Simulation summary

Cu3ScTi3O9 (P3), (2-1-11) facet
functional: DFT-r2SCAN
γ_surf: 0.98 J m-2

ScZr2NbFe8 (P-4m2), (201) facet
functional: r2SCAN+rVV10
γ_surf: 2.79 J m-2

gallium ferrite (P6_3/mmc), (11-22) facet
functional: r2SCAN+U
γ_surf: 1.18 J m-2

Au3TaSe4 (P-43m), (100) facet
functional: r2SCAN+rVV10
remark: may be polar
γ_surf: 0.53 J m-2

barium chloride (I4_1/amd), (101) facet
functional: r2SCAN+rVV10
γ_surf: 0.21 J m-2

SrCaScRuO6 (P21), (110) surface
functional: DFT-r2SCAN
γ_surf: 1.31 J m-2

C26H26O2N10S14 (P-1), (001) surface
functional: r2SCAN+rVV10
γ_surf: 0.20 J m-2

NaHgAs (Fddd), (110) facet
functional: r2SCAN+rVV10
γ_surf: 0.44 J m-2

Mg3MoN4 (Fmm2), (101) facet
functional: DFT-r2SCAN
remark: may be polar
γ_surf: 1.19 J m-2

bismuth phosphate (I4_1/a), (103) facet
functional: DFT-r2SCAN
γ_surf: 0.65 J m-2

MgV2B6 (P6_3/mmc), (11-22) facet
functional: DFT-PBEsol
γ_surf: 2.85 J m-2

Li6SbH2I (Fm-3m), (110) facet
functional: r2SCAN+rVV10
γ_surf: 0.52 J m-2

AuRe3Se4 (P-1), (101) facet
functional: r2SCAN+rVV10
γ_surf: 0.47 J m-2

Fe4Be3Si (I4/mcm), (111) facet
functional: DFT-PBEsol
γ_surf: 2.76 J m-2

Mg3NiAlMo6N12 (P312), (0001) facet
functional: DFT-r2SCAN
γ_surf: 2.13 J m-2

Mn4Co4Ni (P-3m1), (01-13) facet
functional: DFT-r2SCAN
γ_surf: 1.89 J m-2

Ti4Cr2Ge5 (Ibam), (010) facet
functional: DFT-r2SCAN
γ_surf: 1.70 J m-2

CdBiAs (I212121), (010) surface
functional: r2SCAN+rVV10
γ_surf: 0.58 J m-2

Sr4Bi6O19 (I23), (111) facet
functional: r2SCAN+rVV10
remark: may be polar
γ_surf: 1.19 J m-2

Rh2O3(II)-type Fe2O3 (Pbcn), (001) surface
functional: r2SCAN+U
γ_surf: 1.48 J m-2
experiment: Fe2O3 (R-3c): mean surface energy = 1.35 J/m² (300 K)

NbRe2Rh5 (Pmmn), (100) facet
functional: DFT-r2SCAN
γ_surf: 2.66 J m-2

Fe9Si (P4/mmm), (203) facet
functional: DFT-r2SCAN
γ_surf: 2.44 J m-2

Mo5O14Cl2 (Cm), (010) facet
functional: r2SCAN+rVV10
γ_surf: 0.11 J m-2

FeAg (P4/mmm), (100) facet
functional: DFT-r2SCAN
γ_surf: 1.37 J m-2